Simulation summary

Crystal; Case; Method; Remark; Thermodynamic threshold energy at 0 K [eV]
gas-phase dissociative electron attachment e⁻ + Rh(CO)(CNMe) → Rh(CNMe)⁻ + CO; CNMe: methyl isocyanide; PBE0-D3(BJ)//ωB97X-D3(BJ); not checked against measurements; 1.20
gas-phase DEA reaction HfCl(OH)2 + e⁻ → Hf(OH)2⁻ + Cl; -; ωB97M-V//ωB97X-D3(BJ); not checked against measurements; 4.93
gas-phase ion-pair formation e⁻ + 2-C5F8 → CF3CFCCCF3⁺ + F⁻ + e⁻; parent molecule: octafluoro-2-pentyne; B2GP-PLYP-D3(BJ)//ωB97X-D3(BJ); not checked against measurements; 10.29
gas-phase dissociative ionization e⁻ + SiCl3(OMe) → SiCl2(OMe)⁺ + Cl + 2 e⁻; -; ωB97M-V//ωB97X-D3(BJ); not checked against measurements; 12.04
the gas-phase dissociative electron attachment e⁻ + Ge(CH2tBu)Cl3 → Ge(CH2tBu)Cl2 + Cl⁻; -; PBE0-D3(BJ)//ωB97X-D3(BJ); not checked against measurements; 0.38
gas-phase ion-pair formation e⁻ + SnCl3(OMe) → SnCl3⁻ + OCH3⁺ (rearranged) + e⁻; -; B2GP-PLYP-D3(BJ)//ωB97X-D3(BJ); not checked against measurements; 6.12
the gas-phase dissociative electron attachment e⁻ + Si(OH)2(OMe)2 → Si(OH)2(OMe) + OCH3⁻; -; CCSD(T)//ωB97X-D3(BJ); not checked against measurements; 3.87
gas-phase dissociative electron attachment e⁻ + MgH(NEtMe) → Mg(NEtMe) + H⁻; -; B2GP-PLYP-D3(BJ)//ωB97X-D3(BJ); not checked against measurements; 2.37
the gas-phase dissociative ionization e⁻ + RhF2 → RhF⁺ + F + 2 e⁻; -; B2GP-PLYP-D3(BJ)//ωB97X-D3(BJ); not checked against measurements; 13.53
gas-phase dissociative electron attachment e⁻ + ScH(OMe)2 → Sc(OMe)2 + H⁻; -; B2GP-PLYP-D3(BJ)//ωB97X-D3(BJ); not checked against measurements; 2.48
reaction NbBr4(g) + e⁻ → NbBr3⁺(g) + Br⁻(g) + e⁻; -; B2GP-PLYP-D3(BJ)//ωB97X-D3(BJ); not checked against measurements; 8.02
the gas-phase dissociative ionization e⁻ + IrH3 → IrH2 + H⁺ + 2 e⁻; -; r²SCAN-D4//ωB97X-D3(BJ); not checked against measurements; 16.81
the gas-phase dissociative ionization e⁻ + Mo(CO)3(PH3) → Mo(CO)2(PH3)⁺ + CO + 2 e⁻; -; B2GP-PLYP-D3(BJ)//ωB97X-D3(BJ); "not checked against measurements; a ground state's spin is unsure"; 9.32
the gas-phase dissociative electron attachment e⁻ + GeH3(SiH3) → GeH3⁻ + SiH3; -; CCSD(T)//ωB97X-D3(BJ); not checked against measurements; 1.49
the gas-phase dissociative electron attachment e⁻ + CH2=CF → C2HF⁻ + H; parent molecule: 1-fluorovinyl radical; ωB97M-V//ωB97X-D3(BJ); not checked against measurements; 2.43
the gas-phase dissociative ionization e⁻ + InH2(tBu) → InH(tBu) + H⁺ + 2 e⁻; -; CCSD(T)//ωB97X-D3(BJ); not checked against measurements; 16.55
the gas-phase ion-pair formation e⁻ + MoClBr3 → MoClBr2⁺ + Br⁻ + e⁻; -; B2GP-PLYP-D3(BJ)//ωB97X-D3(BJ); not checked against measurements; 8.37
the gas-phase dissociative electron attachment e⁻ + GaH2(PH3) → GaH(PH3)⁻ + H; -; B2GP-PLYP-D3(BJ)//ωB97X-D3(BJ); not checked against measurements; 1.77
gas-phase dissociative ionization e⁻ + AlMe2(NMe2) → AlMe2 + NMe2⁺ + 2 e⁻; -; B2GP-PLYP-D3(BJ)//ωB97X-D3(BJ); "not checked against measurements; a ground state's spin is unsure; the ion is taken intact, though it has a lower isomer"; 12.88
the gas-phase dissociative electron attachment e⁻ + SiHBrI2 → SiHI2 + Br⁻; -; CCSD(T)//ωB97X-D3(BJ); not checked against measurements; 0.45
the gas-phase dissociative electron attachment e⁻ + ScCl3(NCMe) → ScCl2(NCMe)⁻ (rearranged) + Cl; NCMe: acetonitrile; ωB97M-V//ωB97X-D3(BJ); not checked against measurements; 1.54
the gas-phase dissociative ionization e⁻ + SO2Cl2 → SOCl2⁺ + O + 2 e⁻; -; CCSD(T)//ωB97X-D3(BJ); not checked against measurements; 14.76
the gas-phase dissociative electron attachment e⁻ + TiHF3 → TiHF2⁻ + F; -; CCSD(T)//ωB97X-D3(BJ); not checked against measurements; 4.96
gas-phase dissociative ionization e⁻ + LaCl3(NCMe) → LaCl2(NCMe)⁺ + Cl + 2 e⁻; NCMe: acetonitrile; ωB97M-V//ωB97X-D3(BJ); not checked against measurements; 10.43
the gas-phase dissociative electron attachment e⁻ + SnFBr2 → SnFBr + Br⁻; -; PBE0-D3(BJ)//ωB97X-D3(BJ); not checked against measurements; -1.87
the gas-phase dissociative electron attachment e⁻ + GeMeI2 → GeI2⁻ + CH3; -; CCSD(T)//ωB97X-D3(BJ); not checked against measurements; -0.48
gas-phase dissociative ionization e⁻ + SiMe(SH) → SiMe⁺ + SH + 2 e⁻; -; B2GP-PLYP-D3(BJ)//ωB97X-D3(BJ); not checked against measurements; 10.70
gas-phase reaction e + (SiF3)2O → SiF3⁺ + SiF3O + 2e; parent molecule: hexafluorodisiloxane; PBE0-D3(BJ)//ωB97X-D3(BJ); not checked against measurements; 15.41
Lu⁺ production in the gas phase through e⁻ + LuF → Lu⁺ + F + 2e⁻; -; B2GP-PLYP-D3(BJ)//ωB97X-D3(BJ); not checked against measurements; 12.57
the gas-phase dissociative electron attachment e⁻ + WBr4 → WBr3⁻ + Br; -; PBE0-D3(BJ)//ωB97X-D3(BJ); not checked against measurements; 1.29
gas-phase dipolar dissociation e⁻ + In(NCO) → In⁺ + NCO⁻ + e⁻; -; B2GP-PLYP-D3(BJ)//ωB97X-D3(BJ); not checked against measurements; 6.46
dissociation of an isolated SiCl2(NCO) molecule into SiCl(NCO) and Cl⁻ upon capture of a free electron; -; ωB97M-V//ωB97X-D3(BJ); not checked against measurements; -0.84